{"formula": "TiTaSi", "sg": "P4/nmm", "xc": "r2SCAN+SOC", "density of states within about 0.4 eV of the Fermi energy [states/eV per atom]": 0.537}
{"formula": "Cd3HgSb4AsP3", "sg": "Cm", "xc": "SOGGA", "density of states within about 0.4 eV of the Fermi energy [states/eV per atom]": 0.365, "enthalpy of mixing ΔH_mix from the R3m end members Cd3HgSb4As4 and Cd3HgSb4P4 [meV atom⁻¹]": 3.049}
{"formula": "RuCo2Ni2", "sg": "C2/m", "xc": "hybrid DFT (HSE06)", "remark": "doubtful: the cell isn't fully relaxed", "density of states within about 0.4 eV of the Fermi energy [states/eV per atom]": 0.438, "near-EF spin polarization [%]": -42.88, "maximum spin magnetic moment on a single atom [μB]": 2.036}
{"formula": "CoRhPt4Al6", "sg": "I4/mmm", "xc": "rev-vdW-DF2", "density of states within about 0.4 eV of the Fermi energy [states/eV per atom]": 0.373}
{"formula": "TiCrRu6", "sg": "P4/mmm", "xc": "WC", "density of states within about 0.4 eV of the Fermi energy [states/eV per atom]": 1.111}
{"formula": "Ti4BC3", "sg": "Cm", "xc": "DFT (r2SCAN)", "density of states within about 0.4 eV of the Fermi energy [states/eV per atom]": 0.335, "maximum zone-centre phonon frequency ω_max of the modelled cell [cm^-1]": 686.5}
{"formula": "MoWTi2Si2Ge6", "sg": "C2", "xc": "hybrid DFT (HSE06)", "density of states within about 0.4 eV of the Fermi energy [states/eV per atom]": 0.273, "G_VRH [GPa]": 110.1, "modulus of elasticity (Hill average) [GPa]": 268.2, "maximum zone-centre phonon frequency ω_max of the modelled cell [cm^-1]": 377.7, "enthalpy of mixing ΔH_mix from the C2 end members WTiSiGe3 and MoTiSiGe3 [meV atom⁻¹]": -0.187, "Poisson's ratio (Voigt–Reuss–Hill average)": 0.217}
{"formula": "Sr2Pd2SbAs", "sg": "C2/m", "xc": "optB88-vdW", "remark": "doubtful", "density of states within about 0.4 eV of the Fermi energy [states/eV per atom]": 0.689}